Simulation summary

PBEsol gives P replacing Si at the (131) twin boundary in C54-phase TiSi2 (area per solute 0.73 nm², axis convention a < b < c) (remark: not checked against measurements) an E_seg at the most stable segregation site, relative to a substitutional site in bulk TiSi2 (negative if bound) of -0.08 eV.